Within r2SCAN, the nitrogen-vacancy (NV) center in diamond (carbon) (charge state -2, approximately C_3v symmetry) is found to have a mean distance from N to 3 C neighbours (for the defect's N) of 1.471 Å and a net spin moment of 1 μB.